Simulation summary

- Cs2RbKI4 (R-3m): r2SCAN+rVV10 pressure derivative of the average refractive index (dn/dP) 40.08 10⁻³ per GPa, highest photoelastic stress coefficient 30.2 per TPa, max. AOFM for longitudinal acoustic waves 38.06 10⁻¹⁵ s³/kg, maximum Brillouin figure of merit n⁷p²/(ρv) 277.5 10⁻⁹ m² s/kg
- Na3BiO4 (P2/c): DFT (r2SCAN) pressure derivative of the average refractive index (dn/dP) -0.94 10⁻³ per GPa, highest photoelastic stress coefficient 6.62 per TPa, max. AOFM for longitudinal acoustic waves 3.50 10⁻¹⁵ s³/kg, maximum Brillouin figure of merit n⁷p²/(ρv) 11.5 10⁻⁹ m² s/kg
- SnI2 (Pnma): r2SCAN+rVV10 pressure derivative of the average refractive index (dn/dP) 117.45 10⁻³ per GPa, highest photoelastic stress coefficient 173.9 per TPa, max. AOFM for longitudinal acoustic waves 609.42 10⁻¹⁵ s³/kg, maximum Brillouin figure of merit n⁷p²/(ρv) 5985 10⁻⁹ m² s/kg
- rock-salt BaTe (Fm-3m): r2SCAN+rVV10 pressure derivative of the average refractive index (dn/dP) 22.56 10⁻³ per GPa, highest photoelastic stress coefficient 21.33 per TPa, max. AOFM for longitudinal acoustic waves 28.1 10⁻¹⁵ s³/kg, maximum Brillouin figure of merit n⁷p²/(ρv) 690.3 10⁻⁹ m² s/kg
- thallium(I) hydroxide (P213): r2SCAN+rVV10 pressure derivative of the average refractive index (dn/dP) 62.75 10⁻³ per GPa, highest photoelastic stress coefficient 49.7 per TPa, max. AOFM for longitudinal acoustic waves 212.72 10⁻¹⁵ s³/kg, maximum Brillouin figure of merit n⁷p²/(ρv) 885 10⁻⁹ m² s/kg
- BaC2O2N2 (R-3): r2SCAN+rVV10 pressure derivative of the average refractive index (dn/dP) 13.33 10⁻³ per GPa, max. AOFM for longitudinal acoustic waves 10.71 10⁻¹⁵ s³/kg, maximum Brillouin figure of merit n⁷p²/(ρv) 306.7 10⁻⁹ m² s/kg
- cesium dichlorobromide (R-3m): r2SCAN+rVV10 pressure derivative of the average refractive index (dn/dP) 47.98 10⁻³ per GPa, highest photoelastic stress coefficient 48.2 per TPa, max. AOFM for longitudinal acoustic waves 97.62 10⁻¹⁵ s³/kg, maximum Brillouin figure of merit n⁷p²/(ρv) 1101.5 10⁻⁹ m² s/kg
- Cs4TeS5 (P1): r2SCAN+rVV10 pressure derivative of the average refractive index (dn/dP) 82.86 10⁻³ per GPa, highest photoelastic stress coefficient 77.7 per TPa, max. AOFM for longitudinal acoustic waves 261.35 10⁻¹⁵ s³/kg, maximum Brillouin figure of merit n⁷p²/(ρv) 2754.7 10⁻⁹ m² s/kg
- Cs2NaSbCl6 double perovskite (Fm-3m): r2SCAN+rVV10 pressure derivative of the average refractive index (dn/dP) 21.85 10⁻³ per GPa, highest photoelastic stress coefficient 5.6 per TPa, max. AOFM for longitudinal acoustic waves 11.1 10⁻¹⁵ s³/kg, maximum Brillouin figure of merit n⁷p²/(ρv) 210 10⁻⁹ m² s/kg
- Hg3OI (P-1): r2SCAN+rVV10 pressure derivative of the average refractive index (dn/dP) 108.83 10⁻³ per GPa, max. AOFM for longitudinal acoustic waves 793.15 10⁻¹⁵ s³/kg, maximum Brillouin figure of merit n⁷p²/(ρv) 4653 10⁻⁹ m² s/kg
- RbMo2SbO8 (P2/c): DFT (r2SCAN) pressure derivative of the average refractive index (dn/dP) 49.06 10⁻³ per GPa, highest photoelastic stress coefficient 46.13 per TPa, max. AOFM for longitudinal acoustic waves 169.9 10⁻¹⁵ s³/kg, maximum Brillouin figure of merit n⁷p²/(ρv) 1867.4 10⁻⁹ m² s/kg
- bismuth oxide (Iba2): r2SCAN+rVV10 pressure derivative of the average refractive index (dn/dP) 38.75 10⁻³ per GPa, highest photoelastic stress coefficient 21.36 per TPa, max. AOFM for longitudinal acoustic waves 103.96 10⁻¹⁵ s³/kg, maximum Brillouin figure of merit n⁷p²/(ρv) 887 10⁻⁹ m² s/kg
- CsIBr2 (R-3m): r2SCAN+rVV10 pressure derivative of the average refractive index (dn/dP) 62.33 10⁻³ per GPa, highest photoelastic stress coefficient 57.39 per TPa, max. AOFM for longitudinal acoustic waves 143.39 10⁻¹⁵ s³/kg, maximum Brillouin figure of merit n⁷p²/(ρv) 1362 10⁻⁹ m² s/kg
- antifluorite sodium sulfide (Fm-3m): r2SCAN+rVV10 pressure derivative of the average refractive index (dn/dP) 0.32 10⁻³ per GPa, highest photoelastic stress coefficient 7.1 per TPa, max. AOFM for longitudinal acoustic waves 0.34 10⁻¹⁵ s³/kg, maximum Brillouin figure of merit n⁷p²/(ρv) 13.6 10⁻⁹ m² s/kg
- HgZn2Cl6 (C2): r2SCAN+rVV10 pressure derivative of the average refractive index (dn/dP) 47.44 10⁻³ per GPa, max. AOFM for longitudinal acoustic waves 96.64 10⁻¹⁵ s³/kg, maximum Brillouin figure of merit n⁷p²/(ρv) 755.2 10⁻⁹ m² s/kg
- RbBeBr3 (R3m): DFT (r2SCAN) pressure derivative of the average refractive index (dn/dP) 89.04 10⁻³ per GPa, highest photoelastic stress coefficient 28.4 per TPa, max. AOFM for longitudinal acoustic waves 165.78 10⁻¹⁵ s³/kg
- Lu4Nb3VO16 (C2): r2SCAN+rVV10 pressure derivative of the average refractive index (dn/dP) 4.73 10⁻³ per GPa, highest photoelastic stress coefficient 69.3 per TPa, max. AOFM for longitudinal acoustic waves 5.92 10⁻¹⁵ s³/kg, maximum Brillouin figure of merit n⁷p²/(ρv) 182.9 10⁻⁹ m² s/kg
- CsPaF6 (R-3): r2SCAN+rVV10 pressure derivative of the average refractive index (dn/dP) 25.12 10⁻³ per GPa, max. AOFM for longitudinal acoustic waves 24.84 10⁻¹⁵ s³/kg, maximum Brillouin figure of merit n⁷p²/(ρv) 147 10⁻⁹ m² s/kg
- LaPSeS3 (P21/c): r2SCAN+rVV10 pressure derivative of the average refractive index (dn/dP) 41.59 10⁻³ per GPa, highest photoelastic stress coefficient 21.18 per TPa, max. AOFM for longitudinal acoustic waves 98.76 10⁻¹⁵ s³/kg, maximum Brillouin figure of merit n⁷p²/(ρv) 1797 10⁻⁹ m² s/kg
- Sn5SiO4(PO4)2 (Iba2): r2SCAN+rVV10 pressure derivative of the average refractive index (dn/dP) 47.87 10⁻³ per GPa, highest photoelastic stress coefficient 13.32 per TPa, max. AOFM for longitudinal acoustic waves 36.78 10⁻¹⁵ s³/kg, maximum Brillouin figure of merit n⁷p²/(ρv) 634 10⁻⁹ m² s/kg
- defect chalcopyrite mercury gallium selenide: r2SCAN+rVV10 pressure derivative of the average refractive index (dn/dP) 11.98 10⁻³ per GPa, highest photoelastic stress coefficient 41.17 per TPa, max. AOFM for longitudinal acoustic waves 19.4 10⁻¹⁵ s³/kg, maximum Brillouin figure of merit n⁷p²/(ρv) 557.7 10⁻⁹ m² s/kg
- BaAg2SiSe4 (I222): r2SCAN+rVV10 pressure derivative of the average refractive index (dn/dP) 32.84 10⁻³ per GPa, highest photoelastic stress coefficient 25.65 per TPa, max. AOFM for longitudinal acoustic waves 65.44 10⁻¹⁵ s³/kg, maximum Brillouin figure of merit n⁷p²/(ρv) 1581 10⁻⁹ m² s/kg
- Ba2PBr (R-3m): r2SCAN+rVV10 pressure derivative of the average refractive index (dn/dP) 30.17 10⁻³ per GPa, highest photoelastic stress coefficient 15.15 per TPa, max. AOFM for longitudinal acoustic waves 48.79 10⁻¹⁵ s³/kg, maximum Brillouin figure of merit n⁷p²/(ρv) 872 10⁻⁹ m² s/kg
- BaBeAlI7 (P1): r2SCAN+rVV10 pressure derivative of the average refractive index (dn/dP) 84.64 10⁻³ per GPa, max. AOFM for longitudinal acoustic waves 215.3 10⁻¹⁵ s³/kg, maximum Brillouin figure of merit n⁷p²/(ρv) 1166.8 10⁻⁹ m² s/kg